## Ag1 Hg2 In1 S4(010) (space group Cm), slab thickness = 8.2 Å
MS-PBEl results
ionization energy: 5.58 eV

## C1 N3 Nb3 Ti1 (space group Pm-3m), substitutional phosphorus impurity at the carbon site (PC), substituted fraction x = 1/4
HSE06 results
density of states within about 0.4 eV of the Fermi level: 0.324 states/eV per atom

## Cl3 Hg1 Tl1(010) (space group Pnma), slab thickness = 8.6 Å
SevenNet-l3i5 (machine-learned potential) results
surface energy: 0.07 J/m2

## La2 Mn1 Ni3 Si4 (space group P-4m2)
LDA results
density of states within about 0.4 eV of the Fermi level: 0.631 states/eV per atom
spin polarisation near the Fermi level: -0.63 %
largest spin moment on one atom: 2.290 μB